First-principles data

F3Kr (space group P2_1/c) by rVV10 -> volume 16 Å³/atom
ErV2 (space group P6/mmm) by r²SCAN -> formation energy 0.4 eV/atom
Sr (space group Im-3m), +1.5% biaxial strain in (111), no Poisson relaxation by optB88-vdW -> density of states within about 0.2 eV of the Fermi level 1.109 states/eV per atom, mean Fermi velocity 2.903 10⁵ m/s, energy relative to the unstrained cell 2.394 meV/atom, mean in-plane stress, positive in tension 0.479 GPa
CNORb (space group R3m) by optB88-vdW -> volume 23 Å³/atom
CoFe2Pt (space group P-6m2) by GGA-PBEsol -> computed band gap 0.0 eV
C10H6O6 (space group C2/c), at 0.5 GPa by rVV10 -> lowest optical phonon at the zone centre (negative if imaginary) 57.89 cm⁻¹
In4SSe3 (space group P3m1) by PET-OMat-S+D3(BJ) (machine-learned potential) -> volume 29 Å³/atom
Au3SbY4 (space group I4/mmm) by r²SCAN -> density of states within about 0.2 eV of the Fermi level 0.666 states/eV per atom, elastic constant C11 114.9 GPa, elastic constant C12 67.37 GPa, elastic constant C13 66.60 GPa, elastic constant C33 124.7 GPa, elastic constant C44 -69.10 GPa
ε-NbN (space group P63/mmc) by LDA (remark: doubtful: it includes the strain energy of another functional's geometry) -> formation energy -1.4 eV/atom; vs expt.: NbN (phase not stated): formation enthalpy -59 kcal/mol (298 K)
CS2 (space group Cmce), at a pressure of 2 GPa by r2SCAN-L -> onset of strong absorption (10 per μm) 3.049 eV, reflectance at 589 nm 20.51 %, refractive index at 589 nm 2.655, extinction coefficient at 589 nm 0.000, refractive index at 193 nm 1.427, extinction coefficient at 193 nm 0.141
FePt2Zn (space group P4/mmm), under biaxial strain of -1.2% in the (001) plane by MACE-MPA-0 (machine-learned potential) -> volume 14 Å³/atom
AuCuPd2Sn4 (space group P312) by vdW-DF3-opt2 (remark: doubtful: it includes the strain energy of another functional's geometry) -> energy relative to the P-3m1 order 11.83 meV/atom
AlC2InNb4 (space group P-6m2) by HSE -> density of states within about 0.2 eV of the Fermi level 0.340 states/eV per atom
Mg2Se4Sn (space group Cmc2_1) by HSE -> density 4.832 g/cm³, mean distance to the nearest neighbour 2.643 Å, lattice constant a 3.895 Å, lattice constant b 13.01 Å, lattice constant c 13.11 Å, mean distance from the Se site to its first shell of neighbours 2.719 Å
ZrTi2V6 (space group C2/m), at 15 GPa by r²SCAN -> density of states within about 0.2 eV of the Fermi level 1.375 states/eV per atom
Hf3S5Te (space group P31m) by LAK -> mean electron effective mass 0.61 m_e
O2SiV (space group R-3m) by mBEEF -> density of states within about 0.2 eV of the Fermi level 0.637 states/eV per atom, mean Fermi velocity 3.580 10⁵ m/s
Sn3C4Si3 (space group Imm2) by r²SCAN -> density of states within about 0.2 eV of the Fermi level 0.199 states/eV per atom
Au5Sn (space group R32), +3% biaxial strain in the (0001) plane, other dimensions held by r²SCAN (remark: doubtful: the k-mesh, or the interpolation on it, may be too coarse) -> density of states within about 0.2 eV of the Fermi level 0.304 states/eV per atom, energy relative to the unstrained cell 25.10 meV/atom
MnS2 (space group P-3m1), +3.6% biaxial strain in (0001), no Poisson relaxation by rev-vdW-DF2+SOC -> density of states within about 0.2 eV of the Fermi level 0.432 states/eV per atom, largest spin moment on one atom 2.893 μB, largest orbital moment on one atom, in size 0.002 μB; vs expt.: unstrained MnS2 (Pa-3): ordered moment 5 μB (for Mn, 4.2 K)
CH4N2Se (space group Pmc2_1), at a pressure of 2 GPa by SCAN -> computed smallest direct gap 3.170 eV
C6Si3Ta2Ti (space group P3m1) by HSE -> formation energy -0.1 eV/atom
CdPbSe3Sn (space group I4mm) by r²SCAN -> density 6.923 g/cm³, mean distance to the nearest neighbour 2.786 Å, lattice constant a 4.265 Å, lattice constant c 17.80 Å, mean distance from the Cd site to its 2 nearest neighbours 2.746 Å
low-temperature orthorhombic CuLa2O4 by GGA-PBEsol -> reflectance at 589 nm 9.466 %, refractive index at 589 nm 1.847, refractive index at 193 nm 2.442, extinction coefficient at 193 nm 1.137